Ru in P63/mmc, Nb on Ru's site at the top of the slip by 1/3[1-100] on (0001)
functional: PBEsol on r2SCAN geometries
remark: not checked against measurements
E$_{seg}$ at the site nearest the fault plane, negative for binding: -0.353 eV

C in No. 227, As_C at the (111) CTB, defect charge of +1
functional: PBEsol on r2SCAN geometries
remark: not checked against measurements
E$_{seg}$ at the site nearest the fault plane, negative for binding: -0.279 eV

Cu in Fm-3m, Ti on Cu's site at the intrinsic stacking fault on (111)
functional: RPBE on r2SCAN geometries
remark: not checked against measurements
E$_{seg}$ at the site nearest the fault plane, negative for binding: 0.005 eV
E$_{seg}$ at the most stable site near the fault, negative for binding: -0.011 eV

Zn_Si in CoSi(100) (Co/Si-terminated, site depth 3.0 Å)
functional: rev-vdW-DF2
remark: this method missed its lab check on pure metals
energy of the impurity at this site relative to the same kind of site 4.4 Å deep (negative means more stable here): 0.03 eV

one tungsten atom incorporated in delta-phase Ni$_2$Si at the silicon lattice site 3.1 Å below the (100) surface terminated by nickel, crystal axes b, a, c in order of increasing length
functional: BEEF-vdW on rescaled rev-vdW-DF2 geometries
remark: the same calculation in rev-vdW-DF2 missed its lab check on pure metals; reference state: metastable, as a structure with a displaced host atom lies lower
energy of the impurity at this site relative to the same kind of site 3.5 Å deep (negative means more stable here): 0.03 eV

AlRu in No. 221, Al-site Ga at the (110) generalized stacking fault, at the energy maximum along the [001] slip path,
functional: PBEsol on r2SCAN geometries
remark: not checked against measurements; the straight path's top, though a path that relaxes sideways is lower
E$_{seg}$ at the site nearest the fault plane, negative for binding: -0.127 eV

CSi in No. 216, Na in an interstitial site at the intrinsic (111) stacking fault, defect charge of +1
functional: PBEsol on rescaled r2SCAN geometries (VASP)
remark: not checked against measurements; uncertain by about 0.01 eV from the potential step across the fault
minimum segregation energy over sites in the planar fault, for the side of the polar fault on which the defect has the lower energy, negative if bound to the fault: -1.249 eV

Ge in Fd-3m, In on Ge's site at the intrinsic stacking fault on (111), charge -1
functional: PBEsol on rescaled r2SCAN geometries (VASP)
remark: not checked against measurements
E$_{seg}$ at the site nearest the fault plane, negative for binding: -0.023 eV